Simulation summary

Nb₄VRu₅ (P4/mmm)
functional: SevenNet-l3i5 (machine-learned potential)
lowest optical phonon at the zone centre (negative if imaginary): -85.01 cm⁻¹

C₇H₄Cl₂O (P2₁), under 4 GPa
functional: rVV10
lowest optical phonon at the zone centre (negative if imaginary): 28.33 cm⁻¹

In₂AlPAs₂ (Imm2)
functional: GGA-PBEsol
lowest optical phonon at the zone centre (negative if imaginary): 49.99 cm⁻¹

C₇H₄NiO₂S₇ (C2/c), under 4 GPa
functional: r²SCAN+D3(BJ)
lowest optical phonon at the zone centre (negative if imaginary): 52.31 cm⁻¹

Y2AgZn4Ga3 (P-4m2)
functional: PET-OMat-S (machine-learned potential)
lowest optical phonon at the zone centre (negative if imaginary): 56.62 cm⁻¹

RuCo₄Al₅ (P4/mmm)
functional: GGA-PBEsol
lowest optical phonon at the zone centre (negative if imaginary): 99.87 cm⁻¹

Mn₆FeGaC₂ (Fm-3m)
functional: MACE-MPA-0 (machine-learned potential)
lowest optical phonon at the zone centre (negative if imaginary): -50.29 cm⁻¹

Ba₂Sb₂O₇ (C2/m)
functional: MACE-MPA-0 (machine-learned potential)
lowest optical phonon at the zone centre (negative if imaginary): 63.69 cm⁻¹

CuPd₅Cd₂ (I4/mmm)
functional: SevenNet-l3i5 (machine-learned potential)
lowest optical phonon at the zone centre (negative if imaginary): 48.98 cm⁻¹

C20H10N2 (P-1), at 6 GPa
functional: PET-OMat-S+D3(BJ) (machine-learned potential)
lowest optical phonon at the zone centre (negative if imaginary): 75.34 cm⁻¹

YCoMn (Pmma)
functional: GGA-PBEsol
lowest optical phonon at the zone centre (negative if imaginary): 103.8 cm⁻¹

Pt₂GaSn (Fdd2)
functional: r²SCAN
lowest optical phonon at the zone centre (negative if imaginary): 48.25 cm⁻¹